Ta5B6 on H-terminated diamond(001) by r2SCAN with HSE06 band edges (remark: this method failed its lab check) -> φ_Bn 4.89 eV, φ_Bp 0.40 eV
trigonal ZrSe₂ (0001) with a hexagonal LaGa₂ (0001) overlayer by r2SCAN+rVV10 (remark: this method failed a lab check: work of separation) -> interface separation energy 1.93 J m-2
Mg₀.₇Si₀.₃O₀.₉₅N₀.₂₄/GaN interface by dielectric-dependent PBE0 (remark: a learned potential made the glass) -> calculated band gap of the dielectric 5.380 eV
Pmc21 InGaN2(100) [wurtzite (11-20)] on C2/m Al2O3(100) by r2SCAN+rVV10 with HSE06 band edges -> E_v(InGaN₂) - E_v(Al₂O₃) 1.47 eV, E_c(InGaN₂) - E_c(Al₂O₃) -3.58 eV
crystalline TiAlN2 on amorphous ZrO2 with 7 O/nm² between them by DFT-r2SCAN (remark: a learned potential made the glass) -> separated-electrode WF 6.512 eV
cubic ZrO₂ (111) on a cubic Rb₂SnCl₆ (111) substrate by r2SCAN+rVV10 with HSE06 band edges -> E_v(ZrO₂) - E_v(Rb₂SnCl₆) 0.48 eV, E_c(ZrO₂) - E_c(Rb₂SnCl₆) 1.70 eV
Mg(0001) on BN(0001) (layered boron nitride structure) by r2SCAN+rVV10 with HSE06 band edges -> φ_Bn 2.80 eV
HfO₂/largely disordered Sr₃Ti interface by r2SCAN with HSE06 band edges (remark: a learned potential made the glass; doubtful) -> φ_Bp 4.627 eV
1L-GaS on a Cu (110) electrode by r2SCAN+rVV10 with HSE06 band edges (remark: this method failed a lab check: a barrier's change between two contacts, against spectra) -> φ_Bn 0.518 eV, φ_Bp 2.756 eV
InP (110)–Al interface by DFT-r2SCAN -> γ_int 0.41 J m-2
Mo₀.₇₅W₀.₂₅Se₂/PtSe₂ vdW heterojunction by r2SCAN+rVV10 with HSE06 band edges -> E_c(Mo₀.₇₅W₀.₂₅Se₂) - E_c(PtSe₂) 0.327 eV
tetragonal PtS (101) with a hexagonal Ta₂AlC (0001) overlayer by r2SCAN+rVV10 (remark: this method failed a lab check: work of separation) -> interface separation energy 3.57 J m-2
Ta on O-terminated diamond(110) by r2SCAN with HSE06 band edges (remark: this method failed its lab check) -> φ_Bn 2.88 eV, φ_Bp 2.42 eV
InGaP₂ (001)–ZrSi interface by DFT-r2SCAN -> γ_int 0.34 J m-2
4H-SiC (0001̄)–ScSb interface by r2SCAN with HSE06 band edges (remark: this method failed its lab check) -> φ_Bn 2.08 eV, φ_Bp 1.06 eV
bilayer SnBi2Te4 by r2SCAN+rVV10 -> out-of-plane interlayer stiffness 30.1 GPa/nm, tangential interface stiffness (K_t) 17.1 GPa/nm, interlayer gap between outermost atomic planes 2.944 Å